DFT results

crystal	system	functional	remark	ferroelectric switching barrier [meV per formula unit]
wurtzite AlN with Cr on 16.7% of the cation sites	stress-free, one quasi-random Al40Cr8N48 cell, uniform polarization reversal through the layered hexagonal structure	HSE06 on r²SCAN+rVV10 geometries	not checked against measurements; an electronic state is unsure	101.6
Lu-substituted wurtzite GaN (25% cation-site substitution)	stress-free, one quasi-random Ga36Lu12N48 cell, lowest unconstrained path found for polarization reversal in 48 formula units	r²SCAN	not checked against measurements	83.1